First-principles data

Within the study of adsorption in the RPA (on RPBE's orbitals and structures), the (0001) face of V$_{2}$GaC in P6$_{3}$/mmc is found to have a RPA site-preference energy of CO (top minus best other site) of 0.47 eV.
The (11$\bar{2}$1) face of hexagonal trinickel nitride was studied in the study of adsorption in the RPA (on RPBE's orbitals and structures), where its RPA site-preference energy of CO (top minus best other site) equals 0.00 eV.
The (11$\bar{2}$0) face of TiRhZn in P$\bar{3}$m1 was studied in the study of adsorption in the RPA (on RPBE's orbitals and structures), where its RPA site-preference energy of CO (top minus best other site) equals 0.52 eV.
Within the study of adsorption in the RPA (on RPBE's orbitals and structures), the (111) face of Zr$_{5}$TiN$_{6}$ in C2/m is found to have a RPA site-preference energy of CO (top minus best other site) of 0.35 eV.
The (001) face of Sm$_{2}$Ru$_{5}$Ga$_{9}$ in I4/mmm was studied in the study of adsorption in the RPA (on RPBE's orbitals and structures), where its RPA site-preference energy of CO (top minus best other site) equals 0.14 eV.
The (0001) face of RuRh in P$\bar{6}$m2 was studied in the study of adsorption in the RPA (on RPBE's orbitals and structures), where its RPA site-preference energy of CO (top minus best other site) equals -0.25 eV.
The (111) face of Pd$_{7}$Ag in Fm$\bar{3}$m was studied in the study of adsorption in the RPA (on RPBE's orbitals and structures), where its RPA site-preference energy of CO (top minus best other site) equals 0.45 eV and its RPA energy of H at the top site relative to its most stable non-top site equals 0.66 eV.
Within the study of adsorption in the RPA (on RPBE's orbitals and structures), the (10$\bar{1}$0) face of Ta$_{5}$Si$_{3}$N in P6$_{3}$/mcm is found to have a RPA site-preference energy of CO (top minus best other site) of 0.52 eV.